At the r2SCAN+D3(BJ)-ATM level, CsKIn2Cl6 (R3) shows an electron band mass of 0.48 m_0.
At the DFT-PBEsol level, As3H4PRa4 (#160) shows an electron band mass of 0.45 m_0.
At the TASK level, Br4CaCs2I2Sr (#139) shows an electron band mass of 0.77 m_0.
At the DFT-PBEsol level, Hg4Se5Sn (#82) shows an electron band mass of 0.54 m_0.